Calculated properties

| compound | space group | system | theory | remark | result |
|---|---|---|---|---|---|
| hydroxylated wurtzite ZnO(0001) with a bridging OH density of 5.6 × 10¹⁴ cm⁻² | - | surface Zn atom (bonded to 4 O; 1.3 Å below the adsorbate-free surface's top heavy atom; one of 3 alike) beside reacted AlMe3 (split into C2H6Al (on O) and CH3 (on Zn)), surface concentration Γ = 0.92 nm⁻² | r2SCAN ΔSCF on r2SCAN+rVV10 geometries | its lab check passed, but had no case like this; the slab has an unscreened polarization field; other products may be lower | final-state relaxation term in BE(Zn 2p3/2) − BE(substrate Zn 2p3/2) 0.22 eV |
| interstitial C near the interface of SiO2 on the polar faces of 4H-SiC (model 3) | - | 0.6 Å into the amorphous SiO2 from interface 2, the C face, (000-1), of 4H-SiC against SiO2, bonded to 1 C + 1 O at charge +2, bonded to 1 C + 1 H + 1 O + 1 Si at charge -2 | HSE06 | one site in one model; this method missed its lab check | a_iso (17O, atom with the most spin, q = +1) -29.3 MHz |
| zirconium nitride | No. 225 | under uniaxial tension along [221], all other stress components relaxed | r²SCAN | - | lateral strain ε_lat normal to the plane containing the load axis and [11̄0] at 1% longitudinal tensile strain -0.2 %; lateral strain ε_lat normal to the plane containing the load axis and [11̄0] at 2.5% longitudinal tensile strain -0.5 %; lateral strain ε_lat normal to the plane containing the load axis and [11̄0] at 5% longitudinal tensile strain -0.9 %; lateral strain ε_lat normal to the plane containing the load axis and [11̄0] at 7.5% longitudinal tensile strain -1.4 %; lateral strain ε_lat normal to the plane containing the load axis and [11̄0] at 10% longitudinal tensile strain -1.9 %; lateral strain ε_lat normal to the plane containing the load axis and [11̄0] at 12.5% longitudinal tensile strain -2.4 % |
| clean (100) face of germanium with p(2×2)-ordered buckled dimers | - | band of the symmetric Si-C stretch of CH3 bonded to Si (one mode per cell) at the reacting site after the step SiMe3(NMe2) → SiMe3* + NMe2*, supercell cross-section 1.3 nm² | PBEsol | not checked against measurements; the product may have lower forms | integrated IR absorption intensity per cell, polarised along the surface normal 4.2 km/mol |
| one Br atom on unsupported pristine single-layer graphene | - | translocation transition state | r2SCAN+rVV10 | bonds of the sheet break open; within the noise | harmonic wavenumber ν̃ of the 3rd highest guest mode (rigid sheet) 46 cm⁻¹ |
| freestanding anatase (I41/amd) TiO₂ (101) slab with 6 cation layers | - | unpassivated slab, 2×1 in-plane supercell, 2 Sc in place of Ti and 1 missing O per 39 Å², dopants in the second cation plane | r2SCAN+rVV10 | not checked against measurements | solution energy (taking up bixbyite Sc2O3 and giving off rutile TiO2) 1.026 eV per Sc; vacuum-level offset of the doped film minus that of the undoped film (dopant-side face relative to the opposite face) -0.53 eV |
| boron diffusion along the CSL heterointerface of Mo(110) and β-phase Si₃N₄(0001) | - | surface cell ratio 15:2, misorientation 19.5°, ε1 = 3.6% and ε2 = 1.5% in Si₃N₄ | r²SCAN | this method missed its lab check; an idealized interface; some host atoms leave their sites in the lowest form | sum of migration energy along [1̄11] and any defect formation energy 2.25 eV; sum of migration energy along [11̄2] and any defect formation energy 1.97 eV; activation energy difference relative to bulk diffusion, along the easiest direction 0.68 eV; difference between grain-boundary and bulk activation energies plus segregation energy (lowest-barrier direction) -1.48 eV |
| GaN(0001) with 0.75 ML Cl (relative to top-layer Ga) | - | ligand transfer Cl* + Hhfac → hfac* + HCl, which hands hfac to a top Ga atom (originally bonded to 3 N and 2 Cl), 1.05 nm^2 surface supercell | r2SCAN+rVV10 | not checked against measurements; the polar slab has an unscreened field | E_ads before reaction (negative = bound) -0.50 eV; energy change of reaction at infinite separation of reactants and products, using the lowest-energy form of the surface found 0.23 eV |
| zirconium disilicide | No. 63 | cleavage along the (100) plane, C49 phase with c < a < b, cleaved so that one atomic plane's atoms go partly to each side, leaving 1 Zr and 1 Si per cell on top of one surface and 1 Zr and 3 Si per cell on the other | r²SCAN | not checked against measurements; r2SCAN probably overstates the clean faces' magnetism; this cut was chosen for its relaxed work, and a flat one may break fewer bonds | ideal work of separation W_sep to create two unrelaxed surfaces 4.28 J/m2; ideal cleavage strength (rigid separation) 25.6 GPa; crack opening at the maximum of the traction–separation curve 0.6 Å; ideal work of separation per severed bond (no relaxation) 0.73 eV |
| intact O₂ molecule in the interstitial space of amorphous In–Ga–Zn oxide (In/Ga/Zn = 2/1/3) | - | void-adjacent site where it sits as triplet O₂ in charge state 0, one O not bonded to any metal, the other bonded to Zn at 2.39 Å | DD-PBE0 | a learned potential made the glass; not checked against measurements, and a related check on crystals missed; one site in one model; includes a lasting rearrangement of the glass | defect correlation energy U_eff 0.08 eV |
| SiH3(NMe2) adsorbed on Pt(111), with a quarter layer of O in fcc hollows (2×2) | - | coverage 0.94 per nm², reacted: split into SiC2H8N (on O and Pt) and OH (with O from the surface, unbound), 2 Si-H bonds opened and 1 N-H bond formed | rev-vdW-DF2 | not checked against measurements; other products may be lower | adsorption energy of the reacted state relative to the gas-phase molecule (negative if exothermic) -5.02 eV |
| amorphous In-Ga-O with In:Ga = 1:1 | - | In atom (with a share of the trapped electrons; neighbours O at 2.11, 2.14, 2.28, 2.29 and 2.47 Å; nearest metal Ga at 2.69 Å; 2.0 Å from the defect) at an O vacancy holding one H (charge -1; as H on metal; the missing O was bonded to 3 In and 1 Ga; nearest metals Ga at 1.7 Å, In at 2.0 Å, In at 2.4 Å, In at 2.7 Å and In at 2.9 Å) | r²SCAN | a learned potential made the glass; the structure isn't a minimum in HSE06; it may ionize in a larger cell; metals trap two of the electrons, and in HSE06 such forms are almost never as stable as charge +1 | sphere-projected s population difference for the same atom (defective minus defect-free) 0.09 |
| cobalt monosilicide | No. 198 | randomly distributed substitutional Co on Si sites, 3.1 per 100 lattice sites, i.e. 6% of the Si sublattice, ferromagnetic initialization | PBEsol | - | Fermi-level DOS per atom 0.55 states/(eV atom) |
| F loss from TiF₄* to form TiF₃* and F* on the Si-terminated (111) facet of C54-type TiSi₂ already bearing 17.6 H adatoms per nm² | - | cell cross-section 1.36 nm^2 | optB88-vdW//rev-vdW-DF2 | the same calculation in rev-vdW-DF2 missed its lab check on clean surfaces' barriers; the surface itself rearranges; the layer has a lower arrangement that the search missed; the layer rearranges into a higher form than its reference, and a lower one may exist; the search may have missed a lower arrangement of the layer; may include a further rebuilding of the surface | forward activation barrier from the adsorbed reactant 0.92 eV |
| fluorinated monoclinic HfO2(001), with 7.6 bridging F per nm² | - | surface Hf atom (bonded to 5 O and 2 F, and to F of the adsorbate; 1.3 Å below the adsorbate-free surface's top heavy atom) beside reacted NF3 (split into NO (with O from the slab, with no bond to the surface) and 3 × F (on Hf)), coverage 0.95 per nm² | r2SCAN+rVV10 | one of several forms of this termination; the surface is metastable, as it has a lower form; other products may be lower | smallest bond length d(Hf–O) 2.03 Å; max. Hf-O bond distance 2.34 Å; smallest bond length d(Hf–F) 2.06 Å; max. Hf-F bond distance 2.33 Å; d(Hf–F_ads) 2.01 Å |
| amorphous Ga-Zn-O with Ga:Zn = 1:5 | - | O atom (bonded to 4 Zn; 3.66 Å from the defect) at interstitial H (charge -1; as a hydroxyl; nearest metals Zn at 2.2 Å, Zn at 2.3 Å, Zn at 2.3 Å, Zn at 2.4 Å and Zn at 2.5 Å) | r²SCAN | not checked against measurements; a learned potential made the glass; it may ionize in a larger cell; metals trap two of the electrons, and in HSE06 such forms are almost never as stable as charge +1; without the cell's charged background, about 0.2 eV higher per unit of positive charge; with the core hole its sign may differ | O 1s XPS binding energy shift (initial-state approximation) referenced to the mean of all O sites in the defect-free film 0.29 eV; initial-state O 1s core-level binding energy shift relative to the same atom in the defect-free structure -0.01 eV |
| BP (F-43m) with Sn on 6.25% of the B sites (2.7×10²¹ cm⁻³) | - | periodic array of neutral dopants, at the undoped r2SCAN lattice, no spin-orbit coupling | LAK on r2SCAN geometries | not checked against measurements | shift of the valence band maximum on doping, referenced to the host atomic cores 0.099 eV; spectral weight retained by the valence band edge 88 %; Sn character of the VBM 7.4 %; shift of the conduction band minimum on doping, referenced to the host atomic cores -0.235 eV; remaining spectral weight at the bottom of the conduction band 86 %; Sn share of the CB edge 10 % |
| nitrogen substituting for oxygen in amorphous indium gallium zinc oxide (In:Ga:Zn = 1:4:1) | - | on a threefold-coordinated O site with Ga neighbors at 1.85, 1.91 and 2.01 Å in the pristine host | HISS | a learned potential made the glass; not checked against measurements, and a related check on crystals missed; one site in one model; includes a lasting rearrangement of the glass | incorporation energy of ½N₂ into the O vacancy (initial charge 0, final charge -1, Fermi energy at the CBM, negative if exothermic) -1.17 eV; incorporation energy of ½N₂ into the O vacancy (initial charge +2, final charge -1, Fermi energy at the CBM, negative if exothermic) -1.67 eV |
| bare TiN(100) | - | reaction RuCp2 → Ru(C5H5)* + C5H5* (dissociative adsorption), 1.16 nm² cell | r2SCAN+rVV10 | this method missed its lab check on barriers; a barrierless path may exist; a higher saddle may lie on the way; the saddle covers only a later part of the step; the saddle covers only part of the step | Ea,rev 0.34 eV |
| GaAlAs2 (P-4m2) with Cd on 3.12% of the Ga sites (3.4×10²⁰ cm⁻³) | - | ordered alloy, periodic array of neutral dopants, at the undoped r2SCAN lattice, no spin-orbit coupling | LAK on r2SCAN geometries | not checked against measurements | rigid-band EV − EF of the undoped host at the same hole density 0.120 eV; rigid-band DOS at EF of the host at the same p-type carrier concentration 4.6e+21 per eV per cm³ |
| amorphous 2:3:1 indium-gallium-zinc oxide | - | Ga atom (bonded to 4 O at 1.81 to 1.86 Å), quenched sample no. 3, free of defects | r²SCAN | such values missed their lab check; a learned potential made the glass | nuclear quadrupole coupling constant C_Q of ⁷¹Ga 23.1 MHz; EFG asymmetry parameter η 0.36 |
| Si on Hf's site near the interface of monoclinic HfO2(001) on amorphous SiO2 | - | 0.4 Å into the monoclinic HfO2 from interface 2, at a site bonded to 7 O | r²SCAN | one site in one model; includes a wider rearrangement of the stack; not converged with the cell's size; the same calculation in HSE06 missed its lab check | disproportionation energy U_eff for 2 D^q → D^(q+1) + D^(q−1), q = -1 -0.30 eV |
| tantalum disilicide | No. 180 | free-standing (0001) slab, 2.4 nm thick,, 11-layer slab at 300 K, current in the [112̄0] direction, from site projections within atomic spheres | r²SCAN | - | G_layer/G_total (ballistic, layer 1 from the top, Ta/Si) 20.7 %; G_layer/G_total (ballistic, layer 2 from the top, Ta/Si) 10.3 %; G_layer/G_total (ballistic, layer 3 from the top, Ta/Si) 7.4 %; G_layer/G_total (ballistic, layer 4 from the top, Ta/Si) 4.9 %; G_layer/G_total (ballistic, layer 5 from the top, Ta/Si) 6.8 %; G_layer/G_total (ballistic, layer 6 from the top, Ta/Si) 5.7 % |
| tantalum nitride | No. 187 | (112̄0) slab, WC-structured slab, 16.1 Å thick, cut with steps, 2.88 by 10.17 Å periodic cell, on one of the two faces, the topmost N atom | r²SCAN | r2SCAN probably overstates the clean faces' magnetism | q_Bader -1.52 e; shortest nitrogen-tantalum distance 1.981 Å; atomic moment μat 0.00 μB |
| acetylacetone (enol) adsorbed on InP(100)-(2×2), ending in P dimers with one H each | - | coverage 0.72 per nm², intact | ωB97M-V//r2SCAN+rVV10 | not checked against measurements | binding energy to the surface (negative if bound) -0.93 eV |
| a-Hf₂Si₂O₅N₂ | - | one triplet O2 molecule, min.-energy site, 1 cell, d(center–nearest atom) = 2.42 Å in pristine glass, min. contact d(O···Hf) = 2.28 Å | r2SCAN on r2SCAN+rVV10 geometries | not checked against measurements; a learned potential made the glass; the search can miss sites where the gas takes an electron or reacts; the gas is partly an ion, which semilocal DFT favours; some of the gas's spin passes to the glass | E_sol (vs. free gas, < 0 if bound) -0.19 eV |
| F-doped 2H-MoS₂ (P63/mmc, 6.25% of S sites substituted, 2.3×10²¹ cm⁻³) | - | bulk layered, fixed cell of the undoped crystal (r2SCAN+rVV10), periodic neutral dopants, mirror-only m site, SOC excluded | TASK on r2SCAN+rVV10 geometries | not checked against measurements; another form is close in energy, and other methods may prefer it | magnetic moment per impurity atom 1 μB; magnetic moment of the fluorine atom 0.04 μB; magnetic moment on the neighbours of F 1.01 μB |
| gaseous HfCl4(NCMe) | - | name: (acetonitrile)tetrachlorohafnium | r2SCAN-D4//ωB97X-D3(BJ) | not checked against measurements | vertical photodetachment energy of the anion in its rearranged form 3.51 eV |
| Ag | Fm-3m | Cl migration by the interstitial mechanism | RPBE on rescaled r2SCAN geometries | not checked against measurements | 3D migration energy barrier Em without zero-point correction 0.19 eV; Em for 3D diffusion (incl. r2SCAN ZPE) 0.18 eV |
| Si(100)-(2×1), with one OH and one H on each dimer, and every OH on the same side of the row | - | O atom (bonded to C and Ti; one of 4 alike) of intact adsorbed Ti(OMe)4, coverage 0.85 per nm² | r2SCAN ΔSCF on r2SCAN+rVV10 geometries | not checked against measurements; the surface is metastable, as it has a lower form; at best metastable, as a reacted form is lower | core-level O 1s binding-energy shift (relative to O bonded to C and Ti in gaseous Ti(OMe)4) -1.21 eV; initial-state part of the O 1s shift (relative to O bonded to C and Ti in gaseous Ti(OMe)4) 0.16 eV; final-state (screening) part of the O 1s shift (relative to O bonded to C and Ti in gaseous Ti(OMe)4) -1.37 eV |
| N2 adsorbed on Ir(100) | - | - | RPBE//rev-vdW-DF2 | the same calculation in rev-vdW-DF2 missed its lab check | ΔE_ads (negative for stable adsorption) -0.28 eV; ΔE_form (ref. NH₃(g) and H₂(g)) 1.33 eV |
| ruthenium monosilicide | No. 221 | vacancy-assisted Mn migration, Si-substitutional, in a pair with V_Si, rich limits at Δμi = 0 or zero vacancy formation energy, whichever is reached first, without other compounds | r²SCAN | this method missed its lab check; may not be converged with the cell's size; diffusion in real samples may be far faster | activation energy for diffusion including vacancy formation in the ruthenium-rich limit 3.32 eV; activation energy for diffusion including vacancy formation in the silicon-rich limit 3.59 eV |